the first saddle point along the path for aqueous-phase Si–N cleavage by H₂F₃⁻ in a Si(NH₂)₂(OH)–NHSiH₃ cluster representing silicon nitride (3 further explicit waters, etchant at 1 mol/L, associative path; at this point: Si-F forms) was studied in B3LYP-D4/C-PCM, where its distance between the central Si and the leaving N equals 1.698 angstrom, its imaginary frequency (absolute value) equals 123 cm^-1, its Si-F distance (forming bond) equals 2.458 angstrom and its angle of the bond being formed to the leaving-group bond equals 79 °.

Within B3LYP-D4/C-PCM, the first transition state in the aqueous cleavage of the Si-N bond of Si(NH2)3-NHSiF3 (a cluster model of silicon nitride) by water (3 further explicit waters, in pure water, associative path; at this point: Si-O forms) is found to have a distance between the central Si and the leaving N of 1.722 angstrom, an imaginary frequency (absolute value) of 95 cm^-1, a Si-O distance (forming bond) of 2.487 angstrom and an angle of the bond being formed to the leaving-group bond of 82 °.

the second intermediate in the aqueous cleavage of the Si-N bond of Si(NHSiH3)F2-NHSiH3 (a cluster model of silicon nitride) by acid hydrolysis with H3O⁺ (3 further explicit waters, etchant at 1 mol/L, associative path; at this point: adduct) was studied in B3LYP-D4/C-PCM, where its distance between the central Si and the leaving N equals 1.874 angstrom, its new Si–O bond length equals 1.685 angstrom and its ∠(new ligand–central atom–leaving group) equals 113 °.

the fourth transition state in the aqueous cleavage of the Si-N bond of Si(NH2)2F-N(SiH3)2 (a cluster model of silicon nitride) by acid hydrolysis with H3O⁺ (3 further explicit waters, etchant at 1 mol/L, associative path; at this point: Si-O forms) was studied in B3LYP-D4/C-PCM, where its distance between the central Si and the leaving N equals 1.744 angstrom, its imaginary frequency (absolute value) equals 43 cm^-1, its Si-O distance (forming bond) equals 2.777 angstrom and its angle of the bond being formed to the leaving-group bond equals 174 °.

Within B3LYP-D4/C-PCM, the first transition state in the aqueous cleavage of the Si-N bond of Si(OH)2-NH in the ring Si(OH)2NH(SiH2NH)3 (a cluster model of silicon nitride) by water (helped by H3PO4) (3 further explicit waters, etchant at 1 mol/L, associative path; at this point: Si-O forms) is found to have a distance between the central Si and the leaving N of 1.889 angstrom, an imaginary frequency (absolute value) of 117 cm^-1, a Si-O distance (forming bond) of 2.384 angstrom and an angle of the bond being formed to the leaving-group bond of 172 °.

TS2 for Si–N bond cleavage in Si(NH₂)₂F–NHSiH₃ (silicon nitride cluster model) by OH⁻ in water (1 further explicit water, etchant at 1 mol/L, associative path; at this point: H transfer) was studied in B3LYP-D4/C-PCM, where its distance between the central Si and the leaving N equals 1.994 angstrom and its imaginary frequency (absolute value) equals 816 cm^-1.

the fourth transition state in the aqueous cleavage of the Si-N bond of SiF3-N(SiH3)2 (a cluster model of silicon nitride) by HF with H3PO4 (3 further explicit waters, etchant at 1 mol/L, its parts already together, associative path; at this point: Si-N breaks) was studied in B3LYP-D4/C-PCM, where its distance between the central Si and the leaving N equals 3.284 angstrom and its imaginary frequency (absolute value) equals 42 cm^-1.

Within B3LYP-D4/C-PCM, TS2 for cleavage of the Si–N bond of Si(NH₂)₃–NHSi(OH)₃ (silicon nitride cluster model) by aqueous H₃PO₄ (3 further explicit waters, etchant at 1 mol/L, associative path; at this point: H transfer) is found to have a distance between the central Si and the leaving N of 1.821 angstrom and an imaginary frequency (absolute value) of 979 cm^-1.

Within B3LYP-D4/C-PCM, the third activated complex formed as the OH⁻ ion breaks the Si–N bond of Si(OH)₃-NHSiH₃ (a cluster mimicking silicon nitride) in aqueous solution (3 further explicit waters, etchant at 1 mol/L, associative path; at this point: Si-N breaks) is found to have a distance between the central Si and the leaving N of 2.301 angstrom and an imaginary frequency (absolute value) of 112 cm^-1.

the second reaction intermediate of Si–N bond cleavage by H2O, assisted by HF, in the Si(NH₂)₂F-NHSiH₃ cluster model of silicon nitride in water (3 further explicit waters, etchant at 1 mol/L, associative path; at this point: adduct) was studied in B3LYP-D4/C-PCM, where its distance between the central Si and the leaving N equals 1.732 angstrom, its new Si–O bond length equals 1.691 angstrom and its ∠(new ligand–central atom–leaving group) equals 119 °.

the sixth transition state in the aqueous cleavage of the Si-N bond of Si(NH2)2F-NHSiH3 (a cluster model of silicon nitride) by water (helped by HF) (3 further explicit waters, etchant at 1 mol/L, associative path; at this point: 2 H transfers) was studied in B3LYP-D4/C-PCM, where its distance between the central Si and the leaving N equals 1.871 angstrom and its imaginary frequency (absolute value) equals 710 cm^-1.

the first transition state in the aqueous cleavage of the Si-N bond of Si(NHSiH3)3-NH2 (a cluster model of silicon nitride) by acid hydrolysis with H3O⁺ (3 further explicit waters, etchant at 1 mol/L, associative path; at this point: Si-O forms) was studied in B3LYP-D4/C-PCM, where its distance between the central Si and the leaving N equals 1.925 angstrom, its imaginary frequency (absolute value) equals 76 cm^-1, its Si-O distance (forming bond) equals 2.232 angstrom and its angle of the bond being formed to the leaving-group bond equals 177 °.

Within B3LYP-D4/C-PCM, the second intermediate in the aqueous cleavage of the Si-N bond of SiH2(NH2)-NHSiH3 (a cluster model of hydrogen-rich nitride or polysilazane) by F⁻ (3 further explicit waters, etchant at 1 mol/L, associative path; at this point: adduct) is found to have a distance between the central Si and the leaving N of 1.736 angstrom, a new Si–F bond length of 1.745 angstrom and a ∠(new ligand–central atom–leaving group) of 91 °.

the second intermediate in the aqueous cleavage of the Si-N bond of Si(NH2)3-NHSiF3 (a cluster model of silicon nitride) by HF with H3O⁺ (3 further explicit waters, etchant at 1 mol/L, its parts already together, associative path; at this point: adduct) was studied in B3LYP-D4/C-PCM, where its distance between the central Si and the leaving N equals 1.760 angstrom, its new Si–O bond length equals 1.654 angstrom and its ∠(new ligand–central atom–leaving group) equals 115 °.

Within B3LYP-D4/C-PCM, the fourth transition state in the aqueous cleavage of the Si-N bond of Si(NH2)2F-NHSiH3 (a cluster model of silicon nitride) by H2F3⁻ (3 further explicit waters, etchant at 1 mol/L, associative path; at this point: 2 H transfers) is found to have a distance between the central Si and the leaving N of 1.780 angstrom and an imaginary frequency (absolute value) of 493 cm^-1.

Within B3LYP-D4/C-PCM, the third transition state in the aqueous cleavage of the Si-N bond of SiF3-NHSiH3 (a cluster model of silicon nitride) by HF with HCl (3 further explicit waters, etchant at 1 mol/L, its parts already together, associative path; at this point: Si-O forms and H transfer) is found to have a distance between the central Si and the leaving N of 1.926 angstrom, an imaginary frequency (absolute value) of 75 cm^-1, a Si-O distance (forming bond) of 3.071 angstrom and an angle of the bond being formed to the leaving-group bond of 85 °.

the first intermediate in the aqueous cleavage of the Si-N bond of SiF3-NHSiH3 (a cluster model of silicon nitride) by acetic acid (3 further explicit waters, etchant at 1 mol/L, associative path; at this point: adduct) was studied in B3LYP-D4/C-PCM, where its distance between the central Si and the leaving N equals 1.708 angstrom, its new Si–O bond length equals 1.726 angstrom and its ∠(new ligand–central atom–leaving group) equals 124 °.

Within B3LYP-D4/C-PCM, the first intermediate in the aqueous cleavage of the Si-N bond of Si(NHSiH3)3-NH2 (a cluster model of silicon nitride) by water (helped by ethylenediamine) (3 further explicit waters, etchant at 1 mol/L, associative path; at this point: adduct) is found to have a distance between the central Si and the leaving N of 1.854 angstrom, a new Si–O bond length of 1.865 angstrom and a ∠(new ligand–central atom–leaving group) of 173 °.

the third transition state of HF attack on the silicon nitride model cluster Si(NHSiH₃)(NH₂)₂-NHSiH₃ in aqueous solution (Si–N cleavage pathway) (3 further explicit waters, etchant at 1 mol/L, associative path; at this point: H transfer) was studied in B3LYP-D4/C-PCM, where its distance between the central Si and the leaving N equals 2.011 angstrom and its imaginary frequency (absolute value) equals 355 cm^-1.

the fourth transition state in the aqueous cleavage of the Si-N bond of Si(OH)F2-NHSiH3 (a cluster model of silicon nitride) by F⁻ (3 further explicit waters, etchant at 1 mol/L, associative path; at this point: Si-N breaks) was studied in B3LYP-D4/C-PCM, where its distance between the central Si and the leaving N equals 2.771 angstrom and its imaginary frequency (absolute value) equals 93 cm^-1.

the fifth transition state in the aqueous cleavage of the Si-N bond of Si(NH2)2F-NH2 (a cluster model of silicon nitride) by acid hydrolysis with H3O⁺ (3 further explicit waters, etchant at 1 mol/L, associative path; at this point: 3 H transfers) was studied in B3LYP-D4/C-PCM, where its distance between the central Si and the leaving N equals 1.970 angstrom and its imaginary frequency (absolute value) equals 364 cm^-1.

Within B3LYP-D4/C-PCM, the second transition state in the aqueous cleavage of the Si-N bond of Si(NH2)3-NHSi(OH)3 (a cluster model of silicon nitride) by acid hydrolysis with H3O⁺ (3 further explicit waters, etchant at 1 mol/L, associative path; at this point: H transfer) is found to have a distance between the central Si and the leaving N of 1.751 angstrom and an imaginary frequency (absolute value) of 425 cm^-1.

Within B3LYP-D4/C-PCM, the third saddle point on the path by which water, aided by H₂SO₄, cleaves the Si–N bond of the silicon nitride model compound Si(OH)₃-N(SiH₃)₂ in aqueous solution (3 further explicit waters, etchant at 1 mol/L, its parts already together, associative path; at this point: Si-N breaks) is found to have a distance between the central Si and the leaving N of 2.354 angstrom and an imaginary frequency (absolute value) of 186 cm^-1.

the second transition state in the aqueous cleavage of the Si-N bond of Si(CH2SiH3)(OH)2-NHSiH3 (a cluster model of SiCN) by water (helped by H3PO4) (3 further explicit waters, etchant at 1 mol/L, associative path; at this point: H transfer) was studied in B3LYP-D4/C-PCM, where its distance between the central Si and the leaving N equals 2.066 angstrom and its imaginary frequency (absolute value) equals 637 cm^-1.